Calculated properties

Crystal  Symmetry  Case  Method  Remark  Isotropic hyperfine coupling to arsenic-75 [MHz]  ⁷⁵As dipolar hyperfine coupling A_dip (A∥ = A_iso + 2A_dip) [MHz]
zinc-blende GaAs  F-43m  Pt on Ga's site, charge -2, spin 1/2, about Cs symmetry, nucleus: As with 1 Pt at 2.42 Å and 3 Ga at 2.43 to 2.44 Å, 2.42 Å from the atom with the most spin  r²SCAN on HSE06 geometries  the isotropic part lacks core polarization; in a test radical the isotropic part was over 25% off the all-electron value  433  47.2